First-principles data

According to PBE+U, RbIn2CrF10 (space group Pmma) has a maximum site-projected spin moment of 2.920 Bohr magnetons.